First-principles data

SiO2(101) (α-cristobalite, 4.9 single silanols/nm²), band of the Si-O stretch of OH bonded to Hf and Si (mixed with the torsion of OH bonded to Si; 2 modes per cell) at the reacting site before the step Hf-O-H* + GaMe3 → Hf-O-GaMe2* + CH4 (earlier: HfCl4 binds at O-H and loses Cl as HCl, then H2O replaces the grafted group's Cl with OH, releasing HCl (three times)), cell covering 1.6 square nanometres
functional: rev-vdW-DF2
remark: such values missed their lab check in r2SCAN+rVV10
intensity-weighted band center in the harmonic approximation: 821 1/cm

clean 2×1-reconstructed Si0.25Ge0.75(001) surface, band of the umbrella of CH3 bonded to Si (one mode per cell) at the reacting site after the step SiH3CH3(g) → SiH2CH3* + H* (at the two atoms of one dimer (bare Si and bare Si)), cell covering 2.5 square nanometres
functional: rev-vdW-DF2
remark: the product may have lower forms
vibrational frequency in the harmonic approximation: 1231 1/cm

bare ruthenium (0001) substrate, band of the C-O stretch of O bonded to C and Ru (2 modes per cell) at the reacting site after the step W(CO)5* → W(CO)4* + CO* (earlier: W(CO)6 dissociates at its bond to CO), cell covering 1.0 square nanometres
functional: rev-vdW-DF2
remark: such values missed their lab check in r2SCAN+rVV10; the product may have lower forms
intensity-weighted band center in the harmonic approximation: 1490 1/cm

zinc blende ZnS (F-43m), aluminum-sodium pair (Al_Zn–Na_Zn), charge 0, Cs symmetry, local vibrational mode: the 2nd highest of 5 found about its light atoms, mainly a stretch of S-Al
functional: DFT (r2SCAN)
remark: the defect has a further local mode, which wasn't calculated
vibrational frequency in the harmonic approximation: 435 1/cm
vibrational wavenumber in the harmonic approximation using a cell with 64 sites and a single k point: 435 1/cm
harmonic vibrational wavenumber after ³²S → ³⁴S substitution of one S atom 2.27 Å from the Al of the defect: 431 1/cm